Computed values

Calculations on ordered LiHgP0.5Sb0.5 (R3m, #160) with PET-MAD-S 1.6 (machine-learned potential) (remark: without LO-TO splitting) yield a highest Γ-point phonon frequency of 304 1/cm. With DFT-HSE06, we obtain for InAu3 (Pmmn, #59) (under 9 GPa) (remark: without LO-TO splitting) a highest Γ-point phonon frequency of 172 1/cm. Calculations on CuLa2LiO2S2 (P-4m2, #115) (-1.6% biaxial strain parallel to (100)) with DFT-PBEsol (remark: without LO-TO splitting) yield a highest Γ-point phonon frequency of 488 1/cm. Calculations on W2AlGaS8 (Cm) (+2.25% shear strain between [010] and [100]) with DFT-r2SCAN (remark: without LO-TO splitting) yield a highest Γ-point phonon frequency of 459 1/cm. Calculations on W2BiAuO8 (I-4, #82) with DFT-r2SCAN (remark: without LO-TO splitting) yield a highest Γ-point phonon frequency of 898 1/cm. With DFT-r2SCAN, we obtain for K2S2O5 (P2_1/m, #11) (-1.5% biaxial strain parallel to (001)) (remark: without LO-TO splitting) a highest Γ-point phonon frequency of 1184 1/cm. Calculations on alpha-oxygen (C2/m, #12) (under 1.5 GPa) with MACE-MPA-0+D3(BJ) (machine-learned potential) (remark: without LO-TO splitting) yield a highest Γ-point phonon frequency of 1503 1/cm. Calculations on AlAsSe3 (C2/m, #12) with r2SCAN+D3(BJ) (remark: without LO-TO splitting) yield a highest Γ-point phonon frequency of 399 1/cm. Calculations on ordered YTlS0.5Se1.5 (P3m1, #156) with PET-OMAD-S (machine-learned potential) (remark: without LO-TO splitting) yield a highest Γ-point phonon frequency of 259 1/cm. Calculations on ordered Ga0.4Al0.6As0.6Sb0.4 (Imm2, #44) ((001)-plane biaxial strain: +3%, cell clamped out of plane) with MACE-MPA-0+D3(BJ) (machine-learned potential) (remark: without LO-TO splitting) yield a highest Γ-point phonon frequency of 312 1/cm. Calculations on MoW2Ta (Immm, #71) (under 8 GPa) with DFT-PBEsol (remark: without LO-TO splitting) yield a highest Γ-point phonon frequency of 264 1/cm. With r2SCAN+D3(BJ), we obtain for Mo3S3Se2Te (Cm, #8) (remark: without LO-TO splitting) a highest Γ-point phonon frequency of 428 1/cm.